Calculated properties

the gas-phase dissociative ionization e⁻ + Mo(NtBu)2Cl → Mo(NtBu)Cl + NtBu⁺ (rearranged) + 2 e⁻ was studied in ωB97M-V//ωB97X-D3(BJ) (remark: not checked against measurements), where its thermodynamic threshold energy at 0 K equals 10.31 eV.
An unsupported 1.05-nm-thick nanosheet with (100) faces, made of IrAl (#221) (7 atomic layers, Al-terminated on both sides, T = 300 K, transport along [010]) was studied in PBEsol + non-self-consistent spin-orbit coupling on rescaled r²SCAN geometries (remark: not checked against measurements; run without spin, though it may be magnetic), where its G_ball/W equals 8.27 G₀/nm, its specific ballistic conductance Gb/A equals 0.612 ×10¹⁵ S/m², its ballistic G/A as a fraction of the bulk value equals 1.88 and its σ/σ_bulk in the constant relaxation time approximation with τ = τ_bulk equals 1.11.
Within ωB97M-V/SMD//B3LYP-D4, the aqueous cleavage of the Si-O bond of Si(NHSiH3)(OSiH3)(OH)-OSiH3 (a cluster model of silicon oxynitride) by water (3 further explicit waters, in pure water, associative path) (remark: this method missed its lab check) is found to have an electronic complexation energy (reactant complex minus separated reactants) of -33.4 kJ mol⁻¹, an electronic energy of the first saddle point (Si–O bond formation) measured from the separated reactants of -7.6 kJ mol⁻¹, an electronic energy change from the separated reactants to the first intermediate (adduct) of -11.8 kJ mol⁻¹, an electronic energy of the second saddle point (H transfer) relative to the separated-reactant asymptote of 22.1 kJ mol⁻¹, an Eel(INT2, adduct) − Eel(separated reactants) of 9.4 kJ mol⁻¹ and an electronic energy of the third saddle point (H transfer) relative to the separated-reactant limit of 18.0 kJ mol⁻¹.
Within r²SCAN+rVV10, one H2 molecule in a-Ga2O3 (guest stationary in the most stable position of one cell, its centre 2.66 Å from the nearest atom of the empty glass, nearest guest–host pair H–O at 2.35 Å) (remark: a learned potential made the glass; for the intact gas, which may also react with the glass) is found to have a molecular Bader charge of -0.01 e, a molecular bond length d of 0.751 Å, a maximum atomic displacement of the glass of 0.04 Å and a deformation energy of the glass of 0.01 eV.
Within RPBE, the Σ5 (210)[001] symmetric tilt grain boundary in fcc Cu (cutoff 520 eV, 30-site bicrystal, shortest transverse dimension 3.6 Å, GBs spaced 12 Å, strained in tension along the normal at 0 K with transverse lattice vectors frozen) (remark: not checked against measurements; usually a few % past an instability) is found to have an ideal tensile strength σ_max (peak normal stress) of 14.9 GPa.
interstitial O in a stack of amorphous ZrO2 between Pt(111) electrodes (1.1 Å from the electrode's outer plane at interface 1, 9.9×10¹³ per cm²) was studied in r2SCAN (remark: one site in one model; only its sign was checked against measurements), where its change in the barrier to electrons at the gate electrode (positive when the effective work function goes up) equals -0.01 eV.
Within PBE0-D3(BJ) on r²SCAN+rVV10 geometries, the reaction Si-O + H2O → Si-OH + H-O of one molecule with one Si-O bond in a-Si2N2O (scission of a representative 1.64 Å bond, with 1 O and 3 N around the attacked silicon and 2 Si subtending 128° at the leaving oxygen) (remark: a learned potential made the glass) is found to have a calculated HOMO–LUMO gap at Γ of the initial molecule-free cell of 5.38 eV and a calculated Γ-point electronic gap of the cell in the initial state (molecule in place, not yet reacted) of 5.38 eV.
the fcc Ir(111) / Si-terminated fluorite CoSi2(111) junction (written bottom/top, 13:7 surface unit cells matched, mismatch strain up to 0.7%, each crystal twisted by 5° from the previous one (close-packed rows)) was studied in RPBE (remark: the same calculation in r2SCAN missed its lab check; an idealized interface), where its Wa for CoSi2 over Ir equals 3.17 J m-2.
a Si dangling bond (backed by three Si) near the interface of SiO2 on Si0.75Ge0.25(001) strained to Si (0.8 Å into the Si0.75Ge0.25 from interface 2) was studied in TASK (remark: one site in one model; the same calculation in HSE06 failed its lab check on Si and SiC), where its effective correlation energy U (negative for negative-U behavior), charge state 0 equals 1.11 eV.
Within r²SCAN+rVV10, the reaction Hf(NMe2)4 → C8H23HfN4* + H* (by C-H scission; Hf(NMe2)4 = tetrakis(dimethylamido)hafnium) at a full inhibitor layer of methoxytrimethylsilane (bound by SiMe3(OMe) → SiC4H11O* + ½ H2; 2.7 per nm²), less one molecule per cell, on bare W(110) (1.48 nm² cell) (remark: not checked against measurements) is found to have a transition-state level, with the zero of energy at the separated reactants of -0.53 eV, an activation energy from the adsorbed state of 0.58 eV, a ΔETS, inhibited minus uninhibited surface, each at its best site of 3.09 eV and a final-state energy with products adsorbed, relative to reactants at infinite separation of -1.96 eV.
Within r²SCAN+rVV10, the band of the Si-H stretch of SiH bonded to three Si (3 modes per cell) at the reacting site before the step SiHCl3(g) → SiCl3* + H* (at two bonded surface atoms (bare Si and bare Si)) on otherwise H-terminated Si(110) (lateral cell size 1.3 nm²) is found to have a mean length of the bonds involved in the stretch of 1.496 Å and a Cartesian interatomic force constant along the bond of 15.7 eV/Å².
Within HSE06 on r²SCAN+rVV10 geometries, Y,Ta-codoped polar orthorhombic ZrO2 (Pca2₁) with 3.12% Y and 3.12% Ta on the cation sites (zero stress, single Zr30YTaO64 SQS, homogeneous polarization switching via Pbcm, O ions crossing the cation planes) (remark: not checked against measurements) is found to have a ferroelectric switching barrier of 164.0 meV per formula unit.
An O atom (neighbours Zn at 1.96 Å (which has 4 O), In at 2.08 Å (5 O), In at 2.09 Å (6 O); 3.01 Å from the defect) at an O vacancy (charge 0; the missing O was bonded to 1 In and 2 Ga; nearest metals Ga at 1.6 Å, Ga at 1.6 Å, In at 2.7 Å, Ga at 3.2 Å and Zn at 3.3 Å) in amorphous mixed oxide of indium, gallium and zinc in the atomic proportions 2:1:2 was studied in r2SCAN (remark: such values missed their lab check; a learned potential made the glass), where its electric quadrupole coupling constant C_Q of the O-17 nucleus equals 4.99 MHz and its quadrupolar asymmetry equals 0.35.
Within scalar-relativistic r²SCAN, an isolated pair of neutral Sr and Ba atoms (lowest electronic state found) is found to have an excitation energy from the lowest to the next electron configuration found at 0.35 Å of 0.33 eV, an excitation energy from the lowest to the next electron configuration found at 0.6 Å of 0.59 eV, an excitation energy from the lowest to the next electron configuration found at 0.7 Å of 0.48 eV, an excitation energy from the lowest to the next electron configuration found at 0.9 Å of 0.12 eV, an excitation energy from the lowest to the next electron configuration found at 1 Å of 0.45 eV and an excitation energy from the lowest to the next electron configuration found at 1.1 Å of 0.45 eV.
CH3CH2C(O)CHCHCHCH(a) → CH3CH2C(O)CHCHCHC(a) + H(a) on the Ru(0001) facet was studied in r²SCAN+rVV10//rev-vdW-DF2 (remark: the same calculation in rev-vdW-DF2 missed its lab check), where its barrier height from the adsorbed reactant to the transition state equals 0.36 eV.
The reaction GeH4(g) → GeH3* + H* (dissociative adsorption; GeH3 goes to the Ga atom and H to the N atom) at two bonded surface atoms (bare Ga and bare N) on clean GaN(11-20) surface (periodic cell with a 1.14 nm² cross section) was studied in HSE06-D3(BJ)//r²SCAN+rVV10 (remark: its k-points omit Γ, so the gap may be too wide), where its calculated band gap of the thin slab before the reaction step (surface states included) equals 3.94 eV, its highest occupied level of the slab relative to the vacuum level before the reaction equals -6.65 eV, its lowest unoccupied energy level of the starting slab with respect to vacuum equals -2.70 eV and its calculated thin-slab Eg including surface states in the adsorbed-product state equals 3.41 eV.
hydrolytic cleavage of the silicon–tin bond of the SiGeSn model compound SiF3-SnH3 by H2O in an aqueous medium (+3 explicit H2O, pure H2O, associative) was studied in ωB97M-V/SMD//B3LYP-D4 (remark: this method missed its lab check; the change with temperature is unreliable), where its largest free energy barrier at 80 °C measured from the reactants or any preceding minimum equals 64.8 kJ mol⁻¹, its log10 of the per-bond transition state theory rate in s⁻¹ at 80 °C in pure H2O equals 3.3, its largest free energy barrier at 160 °C measured from the reactants or any preceding minimum equals 78.9 kJ mol⁻¹ and its log10 of the per-bond transition state theory rate in s⁻¹ at 160 °C in pure H2O equals 3.4.
Hf5CuSb3 (P63/mcm) (r2SCAN structure) was studied in HSE06, where its ρλ along the a axis at constant λ equals 34.8 ×10⁻¹⁶ Ω m², its (ρ₀λ)_c, constant mean free path equals 13.0 ×10⁻¹⁶ Ω m² and its resistivity-mean free path product ρλ in the constant-λ approximation (from the orientationally averaged conductivity) equals 22.3 ×10⁻¹⁶ Ω m².
Ti in an interstitial position (Ti(i)) in β-Si3N4 (lowest formation energy configuration for each q) was studied in r2SCAN (remark: the supercell may bias an open shell's anisotropy; not checked against measurements), where its ∂E^f/∂ε_biax, (001) plane, tensile ε > 0, q = +1, EF = VBM equals -79 meV/% and its linear coefficient of E_f(ε) for uniaxial stress in the [100] direction, ε > 0 in tension, charge state +1, εF at the VBM equals -23 meV/%.
A substitutional As impurity at the O site (As(O)) in wurtzite ZnO (#186) (charge state -1, free-carrier scattering neglected, defect concentration 1 × 10²⁰ cm⁻³, directionally averaged) was studied in r²SCAN + T-matrix and Boltzmann transport (remark: this method missed its lab check on dopants that give free carriers; the defect's scattering is probably a little low), where its lattice thermal conductivity reduction at 300 K equals 42 % and its Δ(1/κ) at 300 K equals 15 m K/kW.
An O atom (in C2H6InO3; bonded to H and O; accepting 2 H bonds from O, donating an H bond to O) of the adsorbed product of the step O-InMe2* + O3 → O-InMe(CH2-OOOH)* (earlier: InMe3 binds at O-H and loses Me as CH4) on low-cristobalite SiO2 (101) facet terminated by single silanols at 4.9/nm² (θ = 0.61 nm⁻²) was studied in PBEsol ΔSCF on r²SCAN+rVV10 geometries (remark: its lab check passed, but had no case like this; the product may have lower forms), where its O 1s XPS binding energy referred to the vacuum level of the surface before adsorption and calibrated to a single measured peak equals 538.75 eV and its O 1s core-level shift with respect to the substrate line equals 0.80 eV.
indium-doped wurtzite AlN (8.33% of cation sites) ((0001) film, +1% biaxial strain, one Al44In4N48 SQS) was studied in r²SCAN+rVV10, where its (Z*11 + Z*22)/2 of Al, mean, with axis 3 along c equals 2.55 e, its mean transverse (Born) effective charge Z*T of Al for displacement and polarization along c equals 2.70 e, its (Z*11 + Z*22)/2 of In, mean, with axis 3 along c equals 2.62 e, its mean transverse (Born) effective charge Z*T of In for displacement and polarization along c equals 2.85 e, its (Z*11 + Z*22)/2 of N, mean, with axis 3 along c equals -2.56 e and its mean transverse (Born) effective charge Z*T of N for displacement and polarization along c equals -2.72 e.
Within PBEsol, Gd,Ta-codoped polar orthorhombic Hf0.5Zr0.5O2 (Pca2₁) with 6.25% Gd and 6.25% Ta on the cation sites (zero external stress, single Hf14Zr14Gd2Ta2O64 SQS cell, concerted ferroelectric switching via tetragonal geometry) (remark: not checked against measurements) is found to have an E_reversed − E_initial (dopants fixed in place) of -4.4 meV per formula unit and a Psp (half the switching charge along c) of 53.6 μC/cm2.
Te on O's site in monoclinic ZrO2 (P21/c) (on the O site with 3 Zr neighbours at a mean 2.09 Å, net spin 1 μB at charge +1 and 0 μB at charge 0) was studied in HISS (remark: it has rearranged away from the named sites; one charge is never the lowest (negative U); such values missed their lab check), where its 0 K emission peak width (FWHM) for capture of a CBM electron by the +1 charge state equals 0.52 eV.